[HSE06 hybrid DFT] MgBeSn2As4 (space group I-4): E_f = -0.3 eV atom⁻¹
[MACE-MPA-0 (machine-learned potential)] AuO (space group C2/c): E_f = -0.2 eV atom⁻¹
[PET-OMat-S (machine-learned potential)] Ca3NiIn3Ge2 (space group P-62m): E_f = -0.5 eV atom⁻¹
[DFT (PBEsol)] Rb3ErP2O8 (space group P-3m1): E_f = -2.6 eV atom⁻¹
[r²SCAN+rVV10] Mn2GeBr6 (space group C2/m): E_f = -1.2 eV atom⁻¹
[DFT-LDA] Bi2Sb2S3Te3 (space group Pm), freestanding sheet, layer count 1 (remark: doubtful: it includes the strain energy of another functional's geometry): E_f = -0.2 eV atom⁻¹
[HSE06 hybrid DFT] Hg3Mg6Se4S2Te3 (space group Cm): E_f = -1.0 eV atom⁻¹
[rMS-RPBEl] Cr3Rh4 (space group I4/mmm) (remark: doubtful: it includes the strain energy of another functional's geometry): E_f = 0.1 eV atom⁻¹
[PET-OMat-S (machine-learned potential)] PdNb2S6 (space group C2/m), freestanding sheet, layer count 1 (remark: doubtful: it includes the strain energy of another functional's geometry): E_f = -0.8 eV atom⁻¹
[HSE06 hybrid DFT] CaIrZn2 (space group Cmcm): E_f = -0.4 eV atom⁻¹
[PET-MAD-S 1.6+D3(BJ) (machine-learned potential)] PbCdBr2I2 (space group C2/m): E_f = -1.1 eV atom⁻¹
[BEEF-vdW] LiYCu2P2 (space group P-3m1) (remark: doubtful: it includes the strain energy of another functional's geometry): E_f = -0.8 eV atom⁻¹
[r2SCAN meta-GGA] In3Ga2P2As3 (space group Cm): E_f = -0.4 eV atom⁻¹
[DFT (PBEsol)] YScAl4N6 (space group Pm): E_f = -1.4 eV atom⁻¹
[r2SCAN meta-GGA] Sn4SiCGe4 (space group P1): E_f = 0.2 eV atom⁻¹
[DFT (PBEsol)] Cd3Zn4Te7 (space group R3m): E_f = -0.4 eV atom⁻¹
[HSE06 hybrid DFT] ZrTaPtGe2 (space group Cm): E_f = -0.7 eV atom⁻¹
[DFT-LDA] Ni3GeTe2 (space group P63/mmc) (remark: doubtful: it includes the strain energy of another functional's geometry): E_f = -0.3 eV atom⁻¹
[HSE06 hybrid DFT] Sc2ZrN3 (space group P-3m1) (remark: doubtful: it includes the strain energy of another functional's geometry): E_f = -2.0 eV atom⁻¹
[r2SCAN meta-GGA] Zr3PtPd2Al3 (space group P-62m): E_f = -0.9 eV atom⁻¹
[MACE-MPA-0 (machine-learned potential)] InAlB4N6 (space group P3m1): E_f = -0.6 eV atom⁻¹
[SOGGA] TiAu4 (space group I4/m) (remark: doubtful: it includes the strain energy of another functional's geometry): E_f = -0.3 eV atom⁻¹
[r2SCAN meta-GGA] Hf4AlC3 (space group P63/mmc): E_f = -1.0 eV atom⁻¹
[r2SCAN meta-GGA] NaBaAgSnS4 (space group I-4): E_f = -1.2 eV atom⁻¹